Computed values

Compound, Symmetry, Method, Result
orthorhombic ScRhSi3, #65, r2SCAN meta-GGA, color coordinate L* 73; CIELAB red-green coordinate a* -1; CIELAB b* -1; CIELAB chroma C* 1
hexagonal La5NiGe3, #193, r2SCAN meta-GGA, number of electrons in occupied 4s states per Ge atom 1.4; normalized first moment of the occupied Ge 4s projected density of states about EF -7.82 eV; number of electrons in occupied 4p states per Ge atom 3.0; normalized first moment of the occupied Ge 4p projected density of states about EF -1.62 eV
orthorhombic Y3Sc2Zn3, #71, r2SCAN meta-GGA, Fermi-level DOS projected onto Y 4d orbitals (per eV per Y atom) 1.46; Fermi-level DOS projected onto Sc 3d orbitals (per eV per Sc atom) 1.57; Fermi-level DOS projected onto Zn 3d orbitals (per eV per Zn atom) 0.024
trigonal Zr3Br2Cl4, #156, r²SCAN+rVV10, electron effective mass in the ab plane 0.77 m_e; effective electron mass in the c direction 0.94 m_e
Sr2AgO2F, R-3m, r2SCAN meta-GGA, formation enthalpy -2.5 eV per atom
triclinic RbPuSiS4, #2, r²SCAN+rVV10, net spin moment 0.7 μB/atom
LaIrAuSn2, P21/m, r2SCAN meta-GGA, number of electrons in occupied 5d states per La atom 2.1; normalized first moment of the occupied La 5d projected density of states about EF -2.34 eV; number of electrons in occupied 4f states per La atom 0.2; normalized first moment of the occupied La 4f projected density of states about EF -1.64 eV; number of electrons in occupied 5d states per Ir atom 8.2; normalized first moment of the occupied Ir 5d projected density of states about EF -2.51 eV
cubic LiRa4Bi3O12, #229, r²SCAN shifted to the HSE06 gap, n∞ 2.18; optical dielectric constant 4.74; 589 nm refractive index 2.50; lowest photon energy with direct absorption coefficient α_dir ≥ 1 μm⁻¹ 2.11 eV; calculated onset–gap separation (E_onset − E_gap) 0.31 eV; lowest photon energy with direct absorption coefficient α_dir ≥ 10 μm⁻¹ 3.05 eV